Q: What does r2SCAN give for a Ga atom (bonded to 4 O; 3.74 Å from the defect) at an O vacancy (charge 0; the missing O was bonded to 1 In, 2 Ga and 1 Zn; nearest metals Zn at 1.5 Å, Ga at 1.7 Å, Ga at 2.3 Å, In at 2.4 Å and Ga at 3.7 Å) in reduced-density amorphous InGaZnO4 (ρ = 5.53 g cm⁻³) (remark: such values missed their lab check; a learned potential made the glass)?
A: The ⁷¹Ga quadrupolar coupling constant C_Q is 21.0 MHz and the electric-field-gradient (EFG) asymmetry η is 0.73.